Simulation summary

| Compound | Symmetry | Case | Method | Surface energy γ [J m⁻²] |
|---|---|---|---|---|
| nickel pyrovanadate (Ni₂V₂O₇) | P2₁/c | (101̄) surface | r2SCAN meta-GGA | 0.8 |
| ferroelectric strontium bismuth niobate | - | (311) surface | r2SCAN meta-GGA | 0.9 |